Crystal; System; Functional; Remark; ¹¹⁵In NMR quadrupolar coupling parameter C_Q [MHz]
InGaZnO4 in the amorphous phase; "In atom (bonded to 6 O; 3.62 Å from the defect) at an O vacancy holding one H (charge +1; as H on metal; the missing O was bonded to 2 Ga and 1 Zn; nearest metals Ga at 1.8 Å, Zn at 2.0 Å, Ga at 2.8 Å, Zn at 3.2 Å and In at 3.3 Å)"; LAK on r²SCAN geometries; "such values missed their lab check, which had only other elements; a learned potential made the glass"; -235